Formula	System	Functional	Remark	Quadrupole coupling C_Q of ⁶⁷Zn [MHz]
a-InGaZnO$_{4}$	Zn atom (bonded to 3 O and 1 H; to 4 O without the defect; 1.73 Å from the defect) at interstitial H (charge -1; as H on metal; nearest metals Zn at 1.7 Å, Zn at 1.7 Å, Ga at 2.2 Å, In at 2.8 Å and In at 3.0 Å)	LAK on r2SCAN geometries	such values missed their lab check; a learned potential made the glass; usually not the lowest form at this charge	16.8